Calculated properties

DFT-PBEsol gives a (110) film of PtNiAl2 (about 8 Å thick, with Ga for the outermost Al) a calculated energy gap of 0.00 eV. DFT-HSE06 predicts that the (11-20) surface of LaAlSi2 (P-3m1) (6.2 Å film) has a calculated energy gap of 0.00 eV.